Computed values

[DD-PBE0 on HSE06 geometries] rutile SnO2, Sn-site Au (AuSn), charge 0, spin 1/2, about C2h symmetry, nucleus: Sn with 6 O at 2.02 to 2.07 Å, 3.75 Å from the atom with the most spin, mean of 2 alike (remark: the isotropic part lacks core polarization): a_iso(¹¹⁹Sn) = 13.8 MHz, anisotropic ¹¹⁹Sn hyperfine coupling constant b (A∥ = a + 2b) = -5.69 MHz